Within r²SCAN, B in place of Al, Ga or In at the interface of In0.5Al0.5As on In0.5Ga0.5As(001) (1.44×10¹⁴ per cm²) is found to have a segregation energy (from the interior of In0.5Ga0.5As) of 0.00 eV, a segregation energy (from the interior of In0.5Al0.5As) of -0.09 eV, a partition energy (inside In0.5Al0.5As less inside In0.5Ga0.5As) of 0.08 eV and a shift of the band offsets (In0.5Al0.5As less In0.5Ga0.5As) of -0.01 eV. Pd in place of Ni at the interface of NiSi(001) on Si(001) (0.56×10¹⁴ per cm²) was studied in r²SCAN (remark: the contact is strongly strained; an idealized interface; this method failed its lab check), where its segregation energy (from the interior of NiSi) equals -0.35 eV. Within r²SCAN, C_Si substitutional impurity at the CoSi₂(111)∥Si(111) interface, type-B orientation (0.65×10¹⁴ cm⁻²) (remark: another sort of site lies lower; a nearly equal site gives another shift; the contact is strongly strained; an idealized interface; this method failed its lab check) is found to have a segregation energy (from the interior of Si) of 0.04 eV and a segregation energy (from the interior of CoSi2) of -1.78 eV. Within r²SCAN, substitutional O on the As site at the Ag(110)/GaAs(110) interface (0.73×10¹⁴ cm⁻²) (remark: an idealized interface; this method failed its lab check on Si and Ge) is found to have a segregation energy (from the interior of GaAs) of -1.36 eV and a shift of the electron barrier (doped less clean) of -0.06 eV. Within r²SCAN, substitutional In on the Ge site at the NiGe(010)/Ge(001) interface (1.55×10¹⁴ cm⁻²) (remark: an idealized interface; this method failed its lab check) is found to have a segregation energy (from the interior of Ge) of -0.84 eV, a segregation energy (from the interior of NiGe) of -0.27 eV and a partition energy (inside NiGe less inside Ge) of -0.56 eV. Within r²SCAN, Si→Ge substitution at the CoSi₂(001)/Si(001) interface (0.5 ML Co model) (1.69×10¹⁴ cm⁻²) (remark: the contact is strongly strained; an idealized interface; this method failed its lab check) is found to have a segregation energy (from the interior of Si) of -0.02 eV, a segregation energy (from the interior of CoSi2) of -0.68 eV and a partition energy (inside CoSi2 less inside Si) of 0.66 eV. Within HSE, nickel in an interstitial site at the Si(110)/SiO₂ interface, abrupt-interface model (1.59×10¹⁴ cm⁻²) (remark: an idealized interface; this method failed its lab check) is found to have a segregation energy (from the interior of Si) of -0.11 eV and a potential step from the dopant (rise of SiO2's bands against Si's) of -0.02 eV. Te occupying the Si site at the SiO₂/Si(001) boundary, graded model (1.69×10¹⁴ cm⁻²) was studied in r²SCAN (remark: another sort of site lies lower; a lone dopant may differ; an idealized interface; this method failed its lab check), where its segregation energy (from the interior of Si) equals -0.99 eV and its potential step from the dopant (rise of SiO2's bands against Si's) equals -0.09 eV. Pt_Ti substitutional impurity at the interface between TiC(111) and 4H-SiC(0001) (0.76×10¹⁴ cm⁻²) was studied in r²SCAN (remark: an idealized interface; this method failed its lab check on Si and Ge), where its segregation energy (from the interior of TiC) equals -2.71 eV and its shift of the electron barrier (doped less clean) equals -0.04 eV. C in place of Ge or Si at the interface of NiSi0.5Ge0.5(10-1) on Si0.5Ge0.5(111) (1.88×10¹⁴ per cm²) was studied in HSE (remark: another sort of site lies lower; a nearly equal site gives another shift; this method puts another site lower; an idealized interface; the same calculation in r2SCAN failed its lab check), where its segregation energy (from the interior of Si0.5Ge0.5) equals -0.34 eV, its segregation energy (from the interior of NiSi0.5Ge0.5) equals -1.81 eV, its partition energy (inside NiSi0.5Ge0.5 less inside Si0.5Ge0.5) equals 1.47 eV and its shift of the electron barrier (doped less clean) equals 0.20 eV. substitutional C on the Si site at the TiSi(010)/Si(110) interface (1.59×10¹⁴ cm⁻²) was studied in HSE (remark: another sort of site lies lower; the contact is strongly strained; an idealized interface; the same calculation in r2SCAN failed its lab check), where its segregation energy (from the interior of Si) equals -0.83 eV, its segregation energy (from the interior of TiSi) equals -1.24 eV and its partition energy (inside TiSi less inside Si) equals 0.41 eV. Within HSE, In occupying the Si site at the SiO₂/Si(001) boundary, graded model (1.69×10¹⁴ cm⁻²) (remark: a lone dopant may differ; an idealized interface; this method failed its lab check) is found to have a segregation energy (from the interior of Si) of -0.42 eV. Within r²SCAN, interstitial Cl at the NiSi(100)/Si(111) interface (0.65×10¹⁴ cm⁻²) (remark: another sort of site lies lower; the contact is strongly strained; an idealized interface; this method failed its lab check) is found to have a segregation energy (from the interior of Si) of -1.41 eV and a segregation energy (from the interior of NiSi) of -3.32 eV. Within r²SCAN, O on an interstitial site at the C54-TiSi₂(111)/Si(001) interface (1.12×10¹⁴ cm⁻²) (remark: an idealized interface; this method failed its lab check) is found to have a segregation energy (from the interior of Si) of -0.83 eV, a segregation energy (from the interior of C54-TiSi2) of -2.47 eV, a partition energy (inside C54-TiSi2 less inside Si) of 1.64 eV and a shift of the electron barrier (doped less clean) of -0.03 eV. Y_Ni substitutional defect at the NiSi₀.₅Ge₀.₅(010)/Si₀.₅Ge₀.₅(001) heterointerface (1.62×10¹⁴ cm⁻²) was studied in HSE (remark: another sort of site lies lower; a lone dopant may differ; an idealized interface; the same calculation in r2SCAN failed its lab check), where its segregation energy (from the interior of NiSi0.5Ge0.5) equals -1.95 eV and its shift of the electron barrier (doped less clean) equals -0.21 eV. Ni substituting for Co at the type-B CoSi₂(111)/Si(111) interface (1.95×10¹⁴ cm⁻²) was studied in r²SCAN (remark: the contact is strongly strained; an idealized interface; this method failed its lab check), where its segregation energy (from the interior of CoSi2) equals 0.53 eV. Within r²SCAN, Hf_Ni substitutional defect at the NiSi₀.₅Ge₀.₅(101̄)/Si₀.₅Ge₀.₅(111) heterointerface (1.88×10¹⁴ cm⁻²) (remark: another sort of site lies lower; a lone dopant may differ; an idealized interface; this method failed its lab check) is found to have a segregation energy (from the interior of NiSi0.5Ge0.5) of -1.57 eV and a shift of the electron barrier (doped less clean) of 0.13 eV. Within r²SCAN, C in place of Si at the interface of SiO2 on Si(001), model with a dimer (0.42×10¹⁴ per cm²) (remark: an idealized interface; this method failed its lab check) is found to have a segregation energy (from the interior of Si) of -0.84 eV and a potential step from the dopant (rise of SiO2's bands against Si's) of 0.01 eV. Within r²SCAN, substitutional In on the Si site at the TiSi(101)/Si(001) interface (1.69×10¹⁴ cm⁻²) (remark: an idealized interface; this method failed its lab check) is found to have a segregation energy (from the interior of Si) of -1.04 eV, a segregation energy (from the interior of TiSi) of -1.69 eV, a partition energy (inside TiSi less inside Si) of 0.65 eV and a shift of the electron barrier (doped less clean) of 0.02 eV. an interfacial Al_Ge or Al_Si defect in the Si₀.₅Ge₀.₅/Si(110) heterostructure (1.19×10¹⁴ cm⁻²) was studied in HSE (remark: the alloy is an ordered stand-in), where its segregation energy (from the interior of Si) equals -0.32 eV, its segregation energy (from the interior of Si0.5Ge0.5) equals 0.04 eV and its partition energy (inside Si0.5Ge0.5 less inside Si) equals -0.36 eV. Within r²SCAN, the Ge/Si(111) heterostructure with an interfacial Ge or Si atom replaced by Sn (1.95×10¹⁴ cm⁻²) is found to have a segregation energy (from the interior of Si) of -0.06 eV, a segregation energy (from the interior of Ge) of -0.09 eV, a partition energy (inside Ge less inside Si) of 0.02 eV and a shift of the band offsets (Ge less Si) of -0.01 eV. substitutional O on the As site at the Pd(001)/GaAs(001) interface (1.56×10¹⁴ cm⁻²) was studied in r²SCAN (remark: an idealized interface; this method failed its lab check on Si and Ge), where its segregation energy (from the interior of GaAs) equals -1.51 eV and its shift of the electron barrier (doped less clean) equals -0.22 eV. substitutional As on the Si site at the C49-TiSi₂(021)/Si(110) interface (1.19×10¹⁴ cm⁻²) was studied in r²SCAN (remark: the contact is strongly strained; the reference site may not be converged; an idealized interface; this method failed its lab check), where its segregation energy (from the interior of Si) equals -1.12 eV, its segregation energy (from the interior of C49-TiSi2) equals -0.94 eV and its partition energy (inside C49-TiSi2 less inside Si) equals -0.18 eV. Within r²SCAN, substitutional N on the Si site at the Ti₅Si₃(0001)/Si(111) interface (1.95×10¹⁴ cm⁻²) (remark: another sort of site lies lower; the contact is strongly strained; the reference site may not be converged; a lone dopant may differ; an idealized interface; this method failed its lab check) is found to have a segregation energy (from the interior of Si) of -4.18 eV, a segregation energy (from the interior of Ti5Si3) of -3.82 eV and a partition energy (inside Ti5Si3 less inside Si) of -0.36 eV.